Computed values

At the r2SCAN level, Al5CuSe8 [P-42m] shows a heat capacity per unit mass at constant volume and 298 K of 0.381 kJ/(kg K).
According to r²SCAN+rVV10, PtRb2Se2 [Immm] has a heat capacity per unit mass at constant volume and 298 K of 0.231 kJ/(kg K).
At the r2SCAN level, Na4Ag2AsP [Amm2] shows a heat capacity per unit mass at constant volume and 298 K of 0.462 kJ/(kg K).
At the r2SCAN level, dirubidium selenate [Pnma] shows a heat capacity per unit mass at constant volume and 298 K of 0.444 kJ/(kg K).
At the r2SCAN level, lithium ozonide [Imm2] shows a heat capacity per unit mass at constant volume and 298 K of 1.35 kJ/(kg K).
According to r2SCAN, β-calcium pentafluoroaluminate has a heat capacity per unit mass at constant volume and 298 K of 0.859 kJ/(kg K).
According to r²SCAN+rVV10, TcH3C2O2Cl2 [P-1] has a heat capacity per unit mass at constant volume and 298 K of 0.609 kJ/(kg K).
At the r²SCAN+U level, MgV2O10P2 [P2_1/c] shows a heat capacity per unit mass at constant volume and 298 K of 0.698 kJ/(kg K).